DFT results

Q: What does PET-MAD-S 1.6 (machine-learned potential) give for rhombohedral ordered Ga₀.₁₂₅Al₀.₈₇₅(112̄0) surface (#166) (6.9 Å film)?
A: The surface energy is 1.02 J/m2.

Task: estimate the LDA result for Mo substituting for W (site 3 of 3) in NbW3Se8 (Pmm2) (1 in 6) (remark: doubtful: it includes the strain energy of another functional's geometry).
Answer: substitution energy -0.48 eV

Task: estimate the PET-OMAD-S (machine-learned potential) result for a neutral Mo vacancy (site 2 of 2) in TiMo3S8 (P-6m2) (36-atom cell, from the pure elements) (remark: doubtful: it includes the strain energy of another functional's geometry).
Answer: formation energy 6.46 eV

Task: estimate the PBE+D3(BJ) result for monoclinic Sn₂PtS₄Se₂ (#12).
Answer: lattice constant a 12.62 Å, lattice constant b 3.706 Å, lattice constant c 8.727 Å, density 6.003 g/cm³, mean distance to the nearest neighbour 2.494 Å and β of the conventional cell 103.1 °

Q: What does GGA-PBE give for the neutral V_Sn defect (next to 6 Te) in trigonal Sn₃SeTe₂ (#164) (24-atom cell, from the pure elements) (remark: doubtful: it includes the strain energy of another functional's geometry)?
A: The formation energy is 0.28 eV.

Task: estimate the MACE-MPA-0 (machine-learned potential) result for the neutral Ge_Si defect (next to 4 Si) in tetragonal GeSi₂ (#119) (30-atom cell, Si-rich).
Answer: formation energy -0.01 eV

Q: What does GGA-PBE give for orthorhombic Fe₂Co (#69)?
A: The volume is 11.5 Å³/atom.

Q: What does HSE06@PBE give for zincblende magnesium selenide(110) surface (10.5 Å film)?
A: The electron affinity is 3.20 eV.

Task: estimate the r²SCAN result for the neutral V_N defect in cubic Zr₄CN₃ (#221) (32-atom cell).
Answer: density of states within about 0.4 eV of the Fermi level 0.289 states/eV per atom

Task: estimate the HSE result for the (11-20) surface of HgZnSSe (P3m1) (6.0 Å film).
Answer: calculated band gap 2.52 eV

Task: estimate the vdW-DF-C09 result for rhombohedral AgAl₃(010) surface (#166) (4.3 Å film).
Answer: calculated band gap 0.00 eV

Task: estimate the GGA-PBEsol result for tetragonal cuprous mercuric iodide(101) surface (11.1 Å film).
Answer: electron affinity 3.98 eV